Calculated properties

[r²SCAN+U] AcMo3(BO3)4 (space group R32): absolute local spin moment on Mo including SOC = 1.74 μ_B
[r²SCAN+rVV10] C4H7N5O (space group P-1): electron band mass = 2.20 m₀
[r2SCAN] ZrNb2Ru (space group Immm), recoil-free γ-ray resonance absorption by ruthenium-99: Ru Mössbauer shift δ (w.r.t. Ru metal) = 0.00 mm/s, Ru Mössbauer quadrupole coupling constant e²qQ = -0.38 mm/s, principal component of the electric field gradient at the ruthenium site = -4.87 ×10²¹ V/m², ruthenium electric field gradient (EFG) asymmetry parameter = 0.73
[r2SCAN] Ta2W3Mo2 (space group C2/m): L* = 79, a* value = 2, b* (CIELAB color) = 2, CIELAB chroma C* = 3
[GW (G₀W₀@r²SCAN)] Mn2SnS4 (space group Cmmm): theoretical band gap = 1.38 eV
[r²SCAN shifted to the HSE06 gap] Np(PO4)F (space group P21/c): refractive index n at 42° from [100] (λ = 589 nm) = 1.76, n(589 nm) at 40° from c = 1.78, refractive index at 589 nm for light polarized along b = 1.83
[r²SCAN+rVV10] Sr2Ca2Sb2O (space group I4/mmm): average Bader charge of Sr = 1.42 e, average Bader charge of Ca = 1.41 e, average Bader charge of Sb = -2.06 e, average Bader charge of O = -1.55 e
[r²SCAN+rVV10] YCo (space group R-3m): plasma energy = 2.95 eV, rms Fermi velocity ⟨v_F²⟩^(1/2) = 3.69 ×10⁵ m/s, product of electrical resistivity ρ and carrier mean free path λ = 21.5 ×10⁻¹⁶ Ω m², min. plasma freq. = 1.19 eV, maximum Drude plasma frequency = 3.51 eV, resistivity–mean free path product along the best axis = 15.3 ×10⁻¹⁶ Ω m²
[r2SCAN] YCu2P2 (space group P-3m1): average interband ε₂ between 800 and 2500 nm = 8.0
[r2SCAN] La2Rh3Sb2 (space group I213): plasma energy = 1.38 eV, rms Fermi velocity ⟨v_F²⟩^(1/2) = 2.20 ×10⁵ m/s, product of electrical resistivity ρ and carrier mean free path λ = 62.1 ×10⁻¹⁶ Ω m²
[r²SCAN+U] TlNp2F8 (space group C2/m): maximum ρλ over the transport axes = 330 ×10⁻¹⁶ Ω m²
[r²SCAN+rVV10] Ca3Au2Bi2 (space group Cmmm): C_abs/V of a small sphere in water (400–700 nm) = 22 μm²/μm³, C_abs/V of a small sphere in water (700–1350 nm) = 5.7 μm²/μm³